Calculated properties

Q: What does r2SCAN meta-GGA give for a (110)-oriented surface of HfZn3 (#139)?
A: The γ_surf is 1.59 J/m2.